compound, symmetry, method, remark, energy of formation [eV/atom]
SrNiPdSn, P-6m2, GGA-PBEsol, -, -0.51
KCd2Zn2As3, R-3m, GGA-PBEsol, -, -0.22
NbFeIr2, P4/mmm, MACE-MPA-0 (machine-learned potential), -, -0.40
Mg3IrO6, R-3, OFR2, doubtful: it includes the strain energy of another functional's geometry, -1.89